Crystal & Symmetry & Case & Theory & Remark & Result \\
\hline
orthorhombic La₂Zn₅Pb & #63 & r2SCAN structure, axes a < c < b & DFT-HSE06 & - & ρλ along the a axis at constant λ 17.1 ×10⁻¹⁶ Ω m²; ρ₀λ product along b (constant mean free path approximation) 54.8 ×10⁻¹⁶ Ω m²; resistivity–mean free path product for transport along c, constant-λ approximation 29.1 ×10⁻¹⁶ Ω m²; resistivity × mean free path (constant MFP, based on direction-averaged conductivity) 27.0 ×10⁻¹⁶ Ω m² \\
Ru(0001)-(2×2) with 0.25 ML of O in hcp sites & - & surface Ru atom (bonded to O and 9 Ru, and to Mo of the adsorbate; 1.2 Å below the adsorbate-free surface's top heavy atom) beside intact adsorbed Mo(NMe2)4, coverage 0.99 per nm² & r2SCAN ΔSCF on r2SCAN+rVV10 geometries & its lab check passed, but had no case like this; partly dissociated, with a bond stretched by over 18% & Ru 3d5/2 binding energy (referenced to the Fermi level, calibrated to one measured line) 280.16 eV; ruthenium 3d5/2 core-electron binding energy shift (ΔCEBE) from the same level in the substrate 0.16 eV; initial-state contribution to the Ru 3d5/2 core-level shift relative to the substrate peak 0.09 eV; screening component of the substrate-referenced ruthenium 3d5/2 binding-energy shift 0.07 eV \\
ZrO₂:Pb (6.25 cat%) in the monoclinic P21/c phase with compensating V_O on 3.12% of sites & - & stress-free, one quasi-random Zr30Pb2O62 cell & DFT-PBEsol & not checked against measurements & calculated E_g (counting any defect levels) 2.83 eV \\
non-crystalline In–Ga–Zn oxide with [In]:[Ga]:[Zn] = 1:1:2 & - & O atom (bonded to 1 In, 1 Ga and 1 Zn; 2.66 Å from the defect) at interstitial H (charge -1; as H on metal; nearest metals Zn at 1.7 Å, Zn at 1.7 Å, Ga at 2.5 Å, Zn at 3.0 Å and Ga at 3.2 Å) & DFT-r2SCAN & not checked against measurements; a learned potential made the glass; usually not the lowest form at this charge; without the cell's charged background, about 0.2 eV higher per unit of positive charge; with the core hole its sign may differ & ΔE_B(O 1s, initial state) with respect to the pristine-film O average -0.28 eV; initial-state O 1s core-level binding energy shift relative to the same atom in the defect-free structure -0.38 eV \\
LiPd2Tl & I4/mmm & r2SCAN structure & LAK + Boltzmann transport with a constant mean free path & the same calculation in r2SCAN missed its lab check; the mean Hall coefficient's sign depends on the scattering that is assumed; so anisotropic that a polycrystal's value can lie far from the mean & normal Hall coefficient at 295 K (low field along a, negative for n-type conduction) -0.936 ×10⁻¹⁰ m³/C; ordinary Hall coefficient R_0 in the low-field limit (T = 295 K, H ∥ c, negative for electrons) 1.64 ×10⁻¹⁰ m³/C; ordinary R_H at 295 K (low-field limit, directional average, negative if electron-like) -0.079 ×10⁻¹⁰ m³/C \\
bare tungsten(110) & - & reaction Hf(NMe2)4 → C8H23HfN4* + H* (by C-H scission; Hf(NMe2)4 = tetrakis(dimethylamido)hafnium) at a full inhibitor layer of iodoethane (bound by EtI → C2H4* + I* + ½ H2; 2.7 per nm²), 1.48 nm² cell & optB88-vdW//r2SCAN+rVV10 & not checked against measurements; the inhibitors move aside, over an unknown barrier & E_TS relative to the separated reactants 0.23 eV; activation energy from the adsorbed state 1.18 eV; ΔE‡ shift of the TS level by the inhibitor (inhibited − uninhibited, best site on each) 3.16 eV; final-state energy with products adsorbed, relative to reactants at infinite separation -0.20 eV \\
gaseous GeMe(OH)3 & - & name: trihydroxy(methyl)germane & PBE0-D3(BJ)//ωB97X-D3(BJ) & not checked against measurements & VIE 10.60 eV; adiabatic IE 10.02 eV \\
a-SiO₂ slab with 4.1 surface OH per nm² & - & reaction [C2H3O2]* + Mo(NtBu)2(NMe2)2 → NMe2* + [C2H3O2]Mo(NtBu)2(NMe2) (Mo(NtBu)2(NMe2)2 = bis(tert-butylimido)bis(dimethylamido)molybdenum) at a full inhibitor layer of acetic acid (bound by AcOH + OH* → C2H3O2* + H2O; 3.4 per nm²), less one molecule per cell,, 1.45 nm² cell & ωB97M-V//r2SCAN+rVV10 & not checked against measurements; one patch of a glass that a learned potential made; the separated products may be too high; the slab has a lower form & ΔE_r for non-interacting reactants going to non-interacting products 0.01 eV \\